Computed values

Q: What does DFT-PBEsol give for Zn-site Au (site 2 of 2) in Ti$_{12}$AgZn$_3$ (P4/mmm) (sublattice concentration 1/6)?
A: The ΔE$_{sub}$ is -0.5 eV.

Q: What does PET-OMat-S (machine-learned potential) give for Ag substituting for Sn in CaSn2Br6 (C2/m) (1 in 6) (remark: doubtful: it includes the strain energy of another functional's geometry)?
A: The ΔE$_{sub}$ is 1.5 eV.

Q: What does r2SCAN+rVV10 give for Si-site Sn in orthorhombic antiperovskite Sr$_3$SiO (sublattice concentration 1/8) (remark: doubtful: it includes the strain energy of another functional's geometry)?
A: The ΔE$_{sub}$ is -0.9 eV.

Q: What does hybrid DFT (HSE06) give for Ga-site Sb in beta-gallium nitride (sublattice concentration 1/16) (remark: doubtful: it includes the strain energy of another functional's geometry)?
A: The ΔE$_{sub}$ is 5.2 eV.

Q: What does hybrid DFT (HSE06) give for Se-site I in AuGaSe$_2$ (P4$_2$/m) (sublattice concentration 1/16)?
A: The ΔE$_{sub}$ is 1.8 eV.

Q: What does SevenNet-0 (machine-learned potential) give for Si substituting for Ge (next to 5 Ge, 2 Mo and 3 Ti) in TiMo2Ge6 (C222) (1 in 24)?
A: The ΔE$_{sub}$ is -0.4 eV.

Q: What does DFT-PBEsol give for Ti-site Sc in L12 TiIr$_3$ (Pm$\bar{3}$m) (sublattice concentration 1/8)?
A: The ΔE$_{sub}$ is 0.5 eV.

Q: What does hybrid DFT (HSE06) give for Nb substituting for Ta in TaO2 (I41/a) (1 in 8) (remark: doubtful: it includes the strain energy of another functional's geometry)?
A: The ΔE$_{sub}$ is 0.0 eV.

Task: estimate the AM05 result for Re substituting for Mn in Mn3Al10 (P63/mmc) (1 in 6) (remark: doubtful: it includes the strain energy of another functional's geometry).
Answer: ΔE$_{sub}$ 0.2 eV

Task: estimate the SevenNet-l3i5 (machine-learned potential) result for Zn substituting for Si in FeSi (Pm-3m) (1 in 16).
Answer: ΔE$_{sub}$ 0.9 eV

Q: What does rev-vdW-DF2 give for Ta-site Nb (site 3 of 4) in Ta$_4$MoSe$_{10}$ (Cm) (sublattice concentration 1/12) (remark: doubtful: it includes the strain energy of another functional's geometry)?
A: The ΔE$_{sub}$ is -0.1 eV.

Q: What does GAM give for Ni-site Zn in NiCuGa$_4$ (Fmmm) (sublattice concentration 1/4)?
A: The ΔE$_{sub}$ is 1.3 eV.

Q: What does PBEsol+D3(BJ) give for Al-site Ge in H$_6$AlO$_4$I (C2/c) (sublattice concentration 1/4) (remark: doubtful: it includes the strain energy of another functional's geometry)?
A: The ΔE$_{sub}$ is 5.9 eV.

Q: What does MACE-MPA-0 (machine-learned potential) give for Au substituting for P in Ag3PS4 (Pmn21) (1 in 4)?
A: The ΔE$_{sub}$ is 2.9 eV.

Q: What does DFT (LDA) give for In-site Zn (site 6 of 6) in In$_3$P$_2$Sb (Cm) (sublattice concentration 1/18) (remark: doubtful: it includes the strain energy of another functional's geometry)?
A: The ΔE$_{sub}$ is 0.0 eV.

Task: estimate the DFT-PBEsol result for Al-site Sn (site 3 of 3) in In$_3$Al$_3$P$_5$Sb (Pm) (sublattice concentration 1/6).
Answer: ΔE$_{sub}$ 1.6 eV

Q: What does hybrid DFT (HSE06) give for Au-site Pd (5-fold site) in LaAu$_3$In$_4$ (P4/mmm) (sublattice concentration 1/12)?
A: The ΔE$_{sub}$ is -0.4 eV.

Q: What does DFT (r2SCAN) give for Cl-site Te in a sheet of RuTlOCl$_4$ (sublattice concentration 1/16) (remark: doubtful)?
A: The ΔE$_{sub}$ is 1.1 eV.

Task: estimate the DFT (LDA) result for In-site Sn (site 5 of 6) in In$_6$PAs$_2$Sb$_3$ (P1) (sublattice concentration 1/12) (remark: doubtful).
Answer: ΔE$_{sub}$ 0.5 eV

Q: What does PET-OMat-S (machine-learned potential) give for Zn-site Ni (site 3 of 3) in Y$_2$Au$_3$Zn$_4$Al (P$\bar{4}$m2) (sublattice concentration 1/16)?
A: The ΔE$_{sub}$ is 0.0 eV.

Q: What does hybrid DFT (HSE06) give for Ti-site Mn in Ti$_2$Si$_3$ (P6$_3$/mmc) (sublattice concentration 1/16) (remark: doubtful: it includes the strain energy of another functional's geometry)?
A: The ΔE$_{sub}$ is 1.6 eV.

Task: estimate the hybrid DFT (HSE06) result for Se-site As (site 1 of 2) in ordered ZnS$_{0.2}$Se$_{0.4}$Te$_{0.4}$ (Cm) (sublattice concentration 1/6) (remark: doubtful: it includes the strain energy of another functional's geometry).
Answer: ΔE$_{sub}$ 2.3 eV

Task: estimate the MACE-MPA-0 (machine-learned potential) result for Sn substituting for As in BaPtAs2O8 (C2/m) (1 in 6).
Answer: ΔE$_{sub}$ 1.0 eV

Task: estimate the DFT-PBEsol result for Tl-site Al in Sr$_2$TlSbO$_6$ (R$\bar{3}$) (sublattice concentration 1/4).
Answer: ΔE$_{sub}$ -5.8 eV

Task: estimate the hybrid DFT (HSE06) result for Ge-site Cd in Hf$_2$Ge (I4/mcm) (sublattice concentration 1/8).
Answer: ΔE$_{sub}$ 3.0 eV

Task: estimate the PET-OMat-S (machine-learned potential) result for Al-site Si (site 1 of 3) in PtCuAl$_6$ (Pmmm) (sublattice concentration 1/24).
Answer: ΔE$_{sub}$ 0.3 eV

Task: estimate the MS1 result for Al substituting for B in MnB2 (P6/mmm) (1 in 16) (remark: doubtful: it includes the strain energy of another functional's geometry).
Answer: ΔE$_{sub}$ 4.0 eV

Task: estimate the hybrid DFT (HSE06) result for Ga-site B (site 1 of 2) in ZnGa$_4$GeN$_6$ (Cm) (sublattice concentration 1/12) (remark: doubtful: it includes the strain energy of another functional's geometry).
Answer: ΔE$_{sub}$ 0.9 eV

Q: What does DFT (r2SCAN) give for Hg-site Cd in Ag$_2$HgSnSe$_2$Te$_2$ (Fmm2) (sublattice concentration 1/4)?
A: The ΔE$_{sub}$ is -0.8 eV.

Task: estimate the hybrid DFT (HSE06) result for Ca-site Sc in CaAgZn$_4$ (F$\bar{4}$3m) (sublattice concentration 1/4) (remark: doubtful).
Answer: ΔE$_{sub}$ -0.2 eV

Task: estimate the DFT-PBEsol result for Al-site Zn (site 2 of 2) in ordered In$_{0.5}$Al$_{0.5}$Sb (R3m) (sublattice concentration 1/8).
Answer: ΔE$_{sub}$ 0.4 eV

Q: What does DFT-PBEsol give for Ge-site Ga in Sr$_2$GeAsSb (P$\bar{1}$) (sublattice concentration 1/6)?
A: The ΔE$_{sub}$ is -0.3 eV.